DFT results

| formula | space group | method | remark | heat of formation [eV per atom] |
|---|---|---|---|---|
| BaTi2SnS6 | P4/mmm | DFT-r2SCAN | doubtful: it includes the strain energy of another functional's geometry | -1.32 |
| Ge7C5 | #146 | DFT (LDA) | doubtful: it includes the strain energy of another functional's geometry | 0.56 |
| ScGa4Al3N8 | #6 | DFT-PBEsol | - | -1.06 |
| InAl2AsSb2 | #156 | MS2 | - | -0.21 |